[vdW-DF2] Cs2NaFeBr6 (Fm-3m) (remark: not the ground state): largest local spin magnetic moment μ_spin = 3.829 μ_B
[DFT (PBEsol)] ordered Mg0.5Zn0.5Se (P1): computed bandgap = 1.75 eV
[r2SCAN+D3(BJ)] C6H6N2O2Te (P-1): lattice parameter a = 4.892 Å, b lattice parameter = 6.164 Å, c lattice constant = 13.08 Å, density ρ = 2.277 g/cm^3, mean distance to the closest neighbouring atom = 1.184 Å, shortest center-to-vertex distance in the C coordination polyhedron = 1.080 Å
[DFT (r2SCAN)] CoPt3Ni2Ti3 (Imm2): near-Fermi-level density of states (DOS, window half-width ≈ 0.2 eV) = 1.045 states/eV per atom